Calculations on BaSr2Tl3S3Cl3 (space group Cm) with DFT-LDA (remark: doubtful: it includes the strain energy of another functional's geometry) yield an energy of mixing from SrTlSCl and BaTlSCl in the R3m structure of -1.493 meV/atom.